AlGeTe3 in P-31m, trigonal by r2SCAN meta-GGA => formation enthalpy -0.30 eV per atom
Hf2Co2Ga in Immm, orthorhombic by r2SCAN meta-GGA => formation enthalpy -0.39 eV per atom
KRhCd3 in Imma by r²SCAN+rVV10 => formation enthalpy -0.08 eV per atom
MnW7(P2O7)8 in P-1 by HSE06 hybrid DFT => formation enthalpy -2.15 eV per atom
Cu12IrO4(PO4)3 in P1, triclinic by r2SCAN meta-GGA => formation enthalpy -1.06 eV per atom
Cu2GeSe2S in Imm2 by HSE06 hybrid DFT => formation enthalpy -0.35 eV per atom
Ge3As2Te6 in R-3m, rhombohedral by HSE06+D3 => formation enthalpy -0.03 eV per atom
Sc17AlMo3O36 in P1, triclinic by r²SCANh => formation enthalpy -3.48 eV per atom
Ga5As3Te3 in Cm, monoclinic by r2SCAN meta-GGA => formation enthalpy -0.40 eV per atom
Sr2Al3Ge in Cm by r2SCAN meta-GGA => formation enthalpy -0.35 eV per atom
LiCo8Ni23 in P4/mmm, tetragonal by r2SCAN meta-GGA => formation enthalpy 0.03 eV per atom
Ag2InGaTe4 in I-4, tetragonal by HSE06 hybrid DFT => formation enthalpy -0.41 eV per atom
Li2Zn3Ge6O16 in P21, monoclinic by r2SCAN meta-GGA => formation enthalpy -1.87 eV per atom
Ga2GeO5 in Cmcm, orthorhombic by r2SCAN meta-GGA => formation enthalpy -1.93 eV per atom
tetragonal magnesium orthotitanate by r2SCAN meta-GGA => formation enthalpy -3.16 eV per atom [observed: Mg2TiO4 (Fd-3m): formation enthalpy -3.2041 eV/atom (298 K)]
Sc4SbS3 in R-3m, rhombohedral by r2SCAN meta-GGA => formation enthalpy -1.82 eV per atom